| Compound | Symmetry | Case | Method | Remark | Substitution energy [eV] |
|---|---|---|---|---|---|
| In3S4 | I41/amd | Au substituting for In (4-fold site), 1 in 12 | DFT-PBEsol | - | -0.12 |
| BaSrSn2Se4 | P2/m | I substituting for Se (next to 1 Ba, 3 Sn and 2 Sr), 1 in 16 | SevenNet-0 (machine-learned potential) | - | -0.53 |
| VRh3 | Pm-3m, No. 221 | substitutional Y impurity at the vanadium site, 1 in 8 | DFT-PBEsol | - | -0.12 |
| T′-lanthanum copper oxide | I4/mmm, No. 139 | substitutional Pd impurity at the Cu site, 1 in 5 | hybrid DFT (HSE06) | doubtful: it includes the strain energy of another functional's geometry | -0.20 |
| HfNi2Si2 | I4/mmm, No. 139 | substitutional Sb impurity at the Hf site, 1 in 5 | MACE-MPA-0 (machine-learned potential) | - | 3.97 |
| MgZn3Se3Te | P3m1, No. 156 | substitutional Bi impurity at the Te site, 1 in 4 | DFT (r2SCAN) | - | 1.98 |
| Al4NP3 | Amm2, No. 38 | substitutional Pb impurity at the Al site (next to 4 P), 1 in 24 | DFT-PBEsol | doubtful | 2.47 |
| ScAuGa | P-6m2, No. 187 | substitutional Hg impurity at the Ga site, 1 in 12 | GAM | doubtful: it includes the strain energy of another functional's geometry | 1.39 |
| digallium trisulfide | Cm, No. 8 | substitutional Ge impurity at the Ga site (site 4 of 4), 1 in 12 | DFT (r2SCAN) | - | 2.38 |
| ordered Hf0.875Ti0.125C | P4/mmm, No. 123 | substitutional B impurity at the C site (site 1 of 4), 1 in 16 | r2SCAN+SOC | doubtful: it includes the strain energy of another functional's geometry | 1.42 |
| anti-ThCr2Si2-type La2BiO2 | - | substitutional Hf impurity at the Bi site, 1 in 5 | DFT (r2SCAN) | - | 3.35 |
| MgZn6S3Te4 | Cm, No. 8 | substitutional I impurity at the Te site (site 3 of 4), 1 in 12 | DFT-PBEsol | doubtful | 0.83 |